First-principles data

## gas-phase dissociation ZnMe⁺ → Zn⁺ + CH3
ωB97M-V//ωB97X-D3(BJ) results
remark: not checked against measurements
fragmentation energy at 0 K: 2.83 eV